Crystal; Symmetry; Case; experimental value; Theory; Remark; E_vac − E_VBM [eV]
Ba2PCl; R-3m; (11-20)-oriented surface, 6.9 Å thick film; -; HSE06@PBE; -; 3.28
Pt2SnS6; -; atomically thin sheet; -; DFT-r2SCAN; -; 6.44
HfZrO4 (HZO); Pc; (010)-oriented surface, 5.2 Å thick film; -; DFT-PBE; -; 7.29
MgHgTe2; R3m; (11-20)-oriented surface, 4.6 Å thick film; -; DFT (LDA); -; 5.67
PbS (lead sulfide); P63mc; (10-10)-oriented surface, 14.2 Å thick film; PbS (Fm-3m): ionisation energy 5 eV (photoemission threshold); DFT-PBE; -; 4.84
monoclinic zirconia; P21/c; (100)-oriented surface, 15.2 Å thick film; -; PBE0@PBE; -; 8.81
In3P2Sb; I-4m2; (100)-oriented surface, 8.6 Å thick film; -; DFT-PBE; -; 4.74
ThOSe (thorium oxyselenide); P4/nmm; (100)-oriented surface, 10.0 Å thick film; -; r2SCAN+rVV10; -; 4.54
Ga4TeSeS2; -; atomically thin sheet; -; vdW-DF-C09; doubtful; 5.52
wurtzite AlSb; P63mc; (11-20) surface, 4.4 Å film; AlSb (F-43m): ionisation energy 5.2 eV; PBE+D3(BJ); -; 5.30
PbSbO2Br; I4mm; (100) surface, 7.9 Å film; -; DFT-PBE; -; 5.49
SnHfS4; C2/m; atomically thin sheet, 3-layer slab; -; rSCAN; -; 6.88
AlN (aluminum nitride); -; (10-10)-oriented surface, 16.1 Å thick film; AlN (P63mc): ionisation energy 9.5 eV (air-exposed epitaxial film, unchanged after sputter and anneal, synchrotron ARUPS); PBE+D3; -; 5.54
NaKF2; R-3m; (11-20)-oriented surface, 3.5 Å thick film; -; HSE06@PBE; -; 7.91
α-quartz silica; -; (0001)-oriented surface, 9.1 Å thick film; SiO2 (amorphous): ionisation energy 9.4 eV; HSE06@PBE; -; 9.76
K3P (potassium phosphide); P63/mmc; (0001)-oriented surface, 10.1 Å thick film; -; DFT-PBEsol; -; 2.11